amorphous InGaZnO4, O atom (bonded to 1 In, 2 Ga and 1 Zn; 2.86 Å from the defect) at interstitial H (charge -1; as H on metal; nearest metals Ga at 1.6 Å, Zn at 1.8 Å, Zn at 2.9 Å, Ga at 3.1 Å and Zn at 3.5 Å) | DFT-r2SCAN (remark: not checked against measurements; a learned potential made the glass; usually not the lowest form at this charge; includes a lasting rearrangement of the glass; without the cell's charged background, about 0.2 eV higher per unit of positive charge; with the core hole its sign may differ) | initial-state O 1s binding-energy shift (relative to its element's mean in the defect-free film): 0.28 eV | initial-state O 1s binding-energy shift (relative to the same atom without the defect): -0.18 eV